triclinic Cs2C12(C2O4) in P-1, triclinic | DFT-HSE06 | theoretical VBM–CBM gap 0.17 eV
CaHBO3 in P21 | DFT-r2SCAN | magnetic moment per atom 0.00 μB/atom